Simulation summary

crystal  symmetry  functional  remark  energy relative to the composition-weighted average of Mg₃CdF₈ and Mg₃CdH₈ in their Cmmm forms [meV/atom]
Mg3CdH2F6  C2/m  PBE+D3(BJ)  doubtful: it includes the strain energy of another functional's geometry  -27.82